Simulation summary

rhombohedral WB2 (R-3m, no. 166) by BLYP (remark: doubtful: it includes the strain energy of another functional's geometry) -> ΔHf -0.21 eV/atom
cubic TaSi3Ge4 (P-43m, no. 215) by DFT-PBEsol -> ΔHf 0.43 eV/atom